{"compound": "orthorhombic Li₃Mn₅Ni₅Ge₅", "space_group": "No. 59", "method": "r2SCAN", "formation enthalpy [eV atom⁻¹]": -0.2}
{"compound": "YTa7O19", "space_group": "P-6c2", "method": "HSE06", "formation enthalpy [eV atom⁻¹]": -3.0}
{"compound": "monoclinic Zr₃TaO₃NS₄", "space_group": "No. 4", "method": "r2SCAN", "formation enthalpy [eV atom⁻¹]": -2.4}
{"compound": "hexagonal Na₂S", "space_group": "No. 194", "method": "HSE06+D3", "formation enthalpy [eV atom⁻¹]": -1.1, "measured": "Na2S (Fm-3m): formation enthalpy -364.8 kJ/mol (298 K)"}
{"compound": "monoclinic Co₃BeSi₄", "space_group": "No. 12", "method": "r2SCAN", "formation enthalpy [eV atom⁻¹]": -0.4}
{"compound": "cubic ScCo₄Cd", "space_group": "No. 216", "method": "r2SCAN", "formation enthalpy [eV atom⁻¹]": -0.1}
{"compound": "BaMgTaN3", "space_group": "Cmcm", "method": "r2SCAN", "formation enthalpy [eV atom⁻¹]": -1.3}
{"compound": "Zr2ZnSi2As2", "space_group": "P-4m2", "method": "PBEsol", "formation enthalpy [eV atom⁻¹]": -0.7}
{"compound": "triclinic MgCdZn₂Si₃As₆S", "space_group": "No. 1", "method": "r2SCANh", "formation enthalpy [eV atom⁻¹]": -0.4}
{"compound": "monoclinic CuGaTeS", "space_group": "No. 9", "method": "r2SCAN", "formation enthalpy [eV atom⁻¹]": -0.5}
{"compound": "rhombohedral CoO(OH)", "space_group": "No. 160", "method": "r2SCAN", "formation enthalpy [eV atom⁻¹]": -1.2}
{"compound": "orthorhombic CaSn₄", "space_group": "No. 63", "method": "r2SCAN", "formation enthalpy [eV atom⁻¹]": -0.3}
{"compound": "MgHgSi", "space_group": "F-43m", "method": "r2SCAN", "formation enthalpy [eV atom⁻¹]": 0.1}
{"compound": "monoclinic K₄AgPO₄", "space_group": "No. 11", "method": "r2SCAN", "formation enthalpy [eV atom⁻¹]": -1.9}
{"compound": "triclinic La₁₄Ti₁₂O₄₅", "space_group": "No. 1", "method": "r2SCANh", "formation enthalpy [eV atom⁻¹]": -3.7}
{"compound": "monoclinic ZnGaAlGeN₄", "space_group": "No. 7", "method": "HSE06", "formation enthalpy [eV atom⁻¹]": -0.6}